| compound | symmetry | system | method | Mn self-force constant along the softest principal axis [eV/Å²] | Mn self-force constant in the principal direction of intermediate stiffness [eV/Å²] | on-site force constant of Mn along the stiffest direction [eV/Å²] |
|---|---|---|---|---|---|---|
| diamond cubic Si | Fd-3m | Mn on Si's site, charge +1, 2 unpaired electrons | r2SCAN | 8.6 | 9.0 | 9.0 |
| ZnInGaO4 | R3m | Mn on Ga's site, ordered model, neutral, 4 unpaired electrons | r2SCAN | 15.4 | 15.4 | 23.9 |
| monoclinic HfO2 | - | Mn_Hf defect, defect charge -2, spin magnetic moment 5 μ_B | r2SCAN | 7.2 | 9.4 | 10.3 |
| c-In2O3 | - | Mn_In defect, C2-symmetric In site, charge +1, 3 unpaired electrons | HSE06 | 19.7 | 21.3 | 23.0 |